When oxygen-deficient Ga-doped rutile TiO$_2$ (2 Ti-site Ga and 1 O vacancy in 8 f.u.) (lowest arrangement found, (110) film clamped to the lattice of RuO2, space group P1, the ideal rutile cell's axes a ≤ b) is calculated with DFT-PBEsol (remark: not checked against measurements; for one orientation of the dopants; undoped rutile TiO2 comes out much too soft; includes local shifts around the defects), the mean Ti polar displacement along the a axis is 0.110 Å, the mean Ti polar displacement ⟨u$_b$⟩ is 0.071 Å and the mean polar off-centring of titanium along the c axis is 0.084 Å. We ran r²SCAN-D4//ωB97X-D3(BJ) on the gas-phase abstraction Ir(EtCp)(cod) + OH → Ir(cyclo[C(CH2CH2)CHCHCHCH])(cod) + H2O (cod: 1,5-cyclooctadiene) (remark: the same calculation in ωB97M-V missed its lab check on activation energies) and found that its 298 K activation enthalpy for the doublet channel measured from the separated-reactant asymptote is -43.3 kJ/mol. When the gas-phase dissociative ionization e⁻ + InBr3(PMe3) → InBr3 + PMe3⁺ + 2 e⁻ is calculated with B2GP-PLYP-D3(BJ)//ωB97X-D3(BJ) (remark: not checked against measurements), the minimum energy thermochemically required for the reaction at 0 K is 9.25 eV. When the reaction Ru(cyclo[C(CHCH3)CHCHCHCHCH])(CH2CHCHCH2)* → Ru(CH2CHCHCH2)* + cyclo[C(CHCH3)CHCHCHCHCH]* on Ru(0001) is calculated with optB88-vdW//rev-vdW-DF2 (remark: the same calculation in rev-vdW-DF2 missed its lab check; the saddle has no imaginary mode on a rigid slab; the barrier may be too low, as DFT didn't follow the whole path), the barrier height from the adsorbed reactant to the transition state is 0.42 eV. We ran ωB97X-D3(BJ) on the reactant complex of the gas-phase abstraction Rh(cod)Cp + CH3 → Rh(cyclo[CH2CH2CHCHCH2CHCHCH])Cp + CH4 (doublet; cod: 1,5-cyclooctadiene) and found that its entropy relative to the separated reactants at 298 K and 1 bar is -106.9 J/(mol K), its Hirshfeld charge of the first reactant fragment is 0.00 e and its fragment spin population of reactant 1 is 0.02. When the gas-phase ion-pair formation e⁻ + SiF4(NMe3) → SiF3(NMe3)⁺ + F⁻ + e⁻ is calculated with ωB97M-V//ωB97X-D3(BJ) (remark: not checked against measurements), the minimum energy thermochemically required for the reaction at 0 K is 8.27 eV. We ran DD-RSH-CAM on Fe on Mg's site in MgAl2O4 spinel in Fd-3m (remark: the carriers may be the host's own; a charge may not be stable; a further charge may be stable; this method missed its lab check) and found that its most positive thermodynamically stable charge state is 4 e. We ran harmonic transition-state theory on RPBE//rev-vdW-DF2 on Cl atom transfer from adsorbed AlH(CH$_3$)Cl to the Al-terminated RuAl(100) surface, leaving AlH(CH$_3$)* and found that its log10 k$_{fwd}$ (s⁻¹) at 200 °C is 7.1, its log10 k$_{fwd}$ (s⁻¹) at 300 °C is 8.2, its log10 k$_{fwd}$ (s⁻¹) at 400 °C is 8.9, its log10(k$_{rev}$/s⁻¹) at 300 °C, per site at unit coverages is 11.0 and its log10 of the reaction probability per gas-surface collision at 300 °C is 0.0. When Cd-doped m-HfO$_2$ (P21/c), 9.38 cat% Cd, with 4.69% compensating O vacancies (stress-free, one quasi-random Hf29Cd3O61 cell) is calculated with DFT-HSE06 (remark: not checked against measurements), the calculated energy gap (counting any defect levels) is 4.7 eV. We ran rev-vdW-DF2 on the surface reaction C$_2$H$_6$(ad) → 2 CH$_3$(ad) on the Si-terminated (011) face of PtSi (lattice constants b < a < c) (remark: this method missed its lab check) and found that its barrier height from the adsorbed reactant to the transition state is 1.92 eV and its transition-state level on the energy profile, with the gas-phase reactant as zero is 1.69 eV. We ran PBEsol (partly with r²SCAN force constants) + T-matrix and Boltzmann transport on Si on B's site in cubic BAs in F-43m (charge +1, no free-carrier scattering, 1e20 defects/cm³, 300 K, relaxation-time approximation) (remark: the same calculation in r2SCAN missed its lab check on dopants that give free carriers) and found that its frequency at which the cumulative κ$_L$ reaches 50% of its total is 4.3 THz and its phonon mean free path at 50% cumulative thermal conductivity is 370 nm. When Hf on the Si site neighboring a vacant O site (Hf$_{Si}$–Va$_{O}$) in α-quartz silica (net spin 1 μB at charge +1 and 0 μB at charge 0) is calculated with DFT-r2SCAN (remark: one charge is never the lowest (negative U); such barriers missed their lab check, and real ones can be far lower), the nonradiative electron capture barrier in the Marcus approximation, charge state +1 before capture is 1.96 eV, the E$_b$,p (classical, CC diagram, q = 0 before capture) is 0.05 eV and the activation barrier for capture of a hole at charge 0, Marcus model is 0.02 eV.